{"compound": "Na2PdSe2", "space_group": "Cmc21", "method": "r2SCAN meta-GGA", "total magnetic moment per atom [μB/atom]": 0.0}
{"compound": "orthorhombic SnNb4B4", "space_group": "Immm", "method": "DFT (PBE)", "formation energy from the elements [eV per atom]": -0.6}
{"compound": "K3AgS2", "space_group": "Ibam", "method": "r²SCAN+rVV10", "cell volume per atom [Å3/atom]": 31}
{"compound": "trigonal SnSr2I6", "space_group": "P-3m1", "method": "HSE06 hybrid DFT", "calculated band gap [eV]": 2.4}
{"compound": "tetragonal Co2VScSb2", "space_group": "I-42d", "method": "DFT (PBE)", "density [g/cm3]": 7.28, "energy relative to the most stable decomposition products [meV per atom]": -86, "cohesive energy Ec [eV per atom]": 4.68}
{"compound": "monoclinic SnCoLi2O4", "space_group": "P2/m", "method": "r²SCAN+U", "formation energy from the elements [eV per atom]": -1.9}
{"compound": "monoclinic Sn4Sr3O5Se6", "space_group": "Cm", "method": "r2SCAN meta-GGA", "cell volume per atom [Å3/atom]": 27}
{"compound": "trigonal HfK2I6", "space_group": "P-3m1", "method": "HSE06 hybrid DFT", "calculated smallest valence-to-conduction band separation at the same k-point [eV]": 3.03}
{"compound": "BaYCuTe3", "space_group": "Cmcm", "method": "DFT (PBE)", "formation energy from the elements [eV per atom]": -1.3}
{"compound": "rhombohedral Zr2HfTe3S2", "space_group": "R-3m", "method": "r2SCAN meta-GGA", "cell volume per atom [Å3/atom]": 27}
{"compound": "monoclinic Pt7Ir2Ca2B5", "space_group": "Cm", "method": "r2SCAN meta-GGA", "cell volume per atom [Å3/atom]": 15}
{"compound": "cubic Ir4Rh3Fe9", "space_group": "Pm-3m", "method": "r2SCAN meta-GGA", "density [g/cm3]": 12.30, "energy relative to the most stable decomposition products [meV per atom]": 25, "cohesive energy Ec [eV per atom]": 5.61, "D(EF) [per eV per atom]": 0.62}
{"compound": "GaAs", "method": "r2SCAN meta-GGA", "r2SCAN high-frequency relative permittivity": 11.63, "observed": "electronic permittivity 10.9 (cubic)"}
{"compound": "Rb3YCl6", "space_group": "P21/c", "method": "r²SCAN+rVV10", "formation energy from the elements [eV per atom]": -2.5}
{"compound": "trigonal Ta2CaO6", "space_group": "P-31m", "method": "DFT (PBE)", "density [g/cm3]": 6.72, "energy relative to the most stable decomposition products [meV per atom]": 26, "cohesive energy Ec [eV per atom]": 7.09}
{"compound": "hexagonal SnCoZr", "space_group": "P-62m", "system": "double counting: fixed, kelvin: 600", "method": "PBEsol+DMFT at 600 K with a fixed double counting", "share of the density of states projected onto magnetic ions at the poorer gap edge in dynamical mean-field theory (0 if there is no gap or a wide band sets it) [%]": 0.0}
{"compound": "tetragonal SrAg2GeS4", "space_group": "I-42m", "method": "r²SCAN+rVV10", "total magnetic moment per atom [μB/atom]": 0.0}
{"compound": "LaNiSb", "space_group": "P63/mmc", "method": "r2SCAN meta-GGA", "shear modulus G [GPa]": 34, "Young modulus [GPa]": 91}
{"compound": "monoclinic ScMn2NaO6", "space_group": "P2_1/m", "method": "r2SCAN meta-GGA", "formation energy from the elements [eV per atom]": -2.5}
{"compound": "monoclinic Co2Cs3F10", "space_group": "Pm", "method": "r²SCAN+U", "density [g/cm3]": 3.39, "energy relative to the most stable decomposition products [meV per atom]": 85}
{"compound": "monoclinic TaLi3O4", "space_group": "P2/c", "method": "r2SCAN meta-GGA", "shear modulus G [GPa]": 62, "Young modulus [GPa]": 153}
{"compound": "tetragonal Au2Bi4O9", "space_group": "P-42_1c", "method": "r²SCAN+rVV10", "total magnetic moment per atom [μB/atom]": 0.0}
{"compound": "FeV2O6", "space_group": "Pnnm", "method": "r2SCAN meta-GGA", "formation energy from the elements [eV per atom]": -2.3, "observed": "FeV2O6 (phase not stated): formation enthalpy -1899 kJ/mol, or -2.187 eV/atom (298 K)"}
{"compound": "cubic Ru2Np", "space_group": "Fd-3m", "method": "DFT (PBE)", "formation energy from the elements [eV per atom]": 0.0}